[DFT (LDA)] fluorite-type CoSi2 (space group Fm-3m), +1.5% uniaxial strain along [110]: density of states within about 0.2 eV of the Fermi level = 0.333 states/eV per atom, mean Fermi velocity = 7.568 10⁵ m/s, energy relative to the unstrained cell = 1.708 meV/atom, uniaxial stress, positive in tension = 3.182 GPa
[DFT (PBEsol)] TaP2VO10 (space group Amm2): formation energy = -2.15 eV per atom